[DFT-LDA] ordered Ge1.5Si1.5N4 in C2, no. 5, [001] axis strained uniaxially by -1.2%: computed E_g = 3.1 eV
[PBE+D3(BJ)] Ga2B3N4As in R3m, no. 160: N(E) within ~0.2 eV of E_F = 0.135 states/eV per atom